Computed values

Within DFT (r2SCAN), Cl at a vacancy trap on the Nb sublattice of diniobium nitride (Nb₂N) (P3̄1m, no. 162) (remark: not checked against measurements; the lowest interstitial has a host atom off its site, which may take a high barrier to reach; in the undisturbed crystal it would dissolve less, bind to vacancies more strongly and perhaps move faster) is found to have a log₁₀ cv for 50% Cl trapping at 100 °C (cv in vacancies per host atom) of -51.8, a log₁₀ cv for 50% Cl trapping at 400 °C (cv in vacancies per host atom) of -28.9 and a log₁₀ cv for 50% Cl trapping at 800 °C (cv in vacancies per host atom) of -18.3. Cl at a vacancy trap on the N sublattice of dititanium nitride (Ti₂N) (P4₂/mnm, no. 136) was studied in RPBE on rescaled r2SCAN geometries (remark: not checked against measurements; the lowest interstitial has a host atom off its site, which may take a high barrier to reach; in the undisturbed crystal it would dissolve less, bind to vacancies more strongly and perhaps move faster), where its log₁₀ cv for 50% Cl trapping at 100 °C (cv in vacancies per host atom) equals -24.7, its log₁₀ cv for 50% Cl trapping at 400 °C (cv in vacancies per host atom) equals -13.5 and its log₁₀ cv for 50% Cl trapping at 800 °C (cv in vacancies per host atom) equals -8.2.